Simulation summary

[r2SCAN] W2RuIr5 (Amm2, #38), Ru-99 Moessbauer spectrometry: Ru IS vs. Ru metal = -0.13 mm/s, eQV_zz(Ru) = -0.25 mm/s, principal component of the electric field gradient at the ruthenium site = -3.28 ×10²¹ V/m², EFG asymmetry parameter η at the Ru site = 0.37
[r2SCAN+rVV10] Cs2AcUS4 (P2/m): avg. Bader vol. (Cs) = 37.9 Å^3, avg. Bader vol. (Ac) = 25.1 Å^3, avg. Bader vol. (U) = 22.5 Å^3, avg. Bader vol. (S) = 34.3 Å^3